DFT results

When Cd3SeTe2 [P3m1] (on the lattice of Hg3SeTe2) is calculated with HSEsol, the computed band gap is 0.98 eV.
We ran GW (G₀W₀@PBE) on hexagonal lanthanum oxide and found that its computed band gap is 5.45 eV. When La2O3 (P-3m1) is measured, the band gap is 5.5 eV.